Calculated properties

Ba$_{2}$CuZnO$_{4}$ (P4/mmm), neutral point defect $\mathrm{H_{i}}$, 32-atom supercell, referenced to the pure elements; vdW-DF2; E$_{f}$: 0.4 eV